Calculated properties

crystal & system & theory & remark & common logarithm of the barrier-crossing frequency per free site, in s⁻¹, from the gas at 1 Torr and 100 °C & common logarithm of the barrier-crossing frequency per free site, in s⁻¹, from the gas at 1 Torr and 200 °C & common logarithm of the barrier-crossing frequency per free site, in s⁻¹, from the gas at 1 Torr and 300 °C & common logarithm of the barrier-crossing frequency per free site, in s⁻¹, from the gas at 1 Torr and 400 °C \\
\hline
bare Au(111) facet & reaction TiCl4 → TiCl3* + Cl* (dissociative adsorption), 1.16 nm² slab cell & transition-state theory on RPBE//r2SCAN+rVV10 & r2SCAN+rVV10 missed its lab check on barriers & -22.4 & -17.4 & -14.0 & -11.7 \\